Simulation summary

| formula | space group | theory | result |
|---|---|---|---|
| SrGa₂GeSiO₈ | C2/c | r²SCAN | magnetic moment per atom 0.0 Bohr magnetons per atom |
| LiMg₈Mn₂ScV₃O₁₅ | Cm | r²SCAN+U | calculated energy band gap 2.2 eV |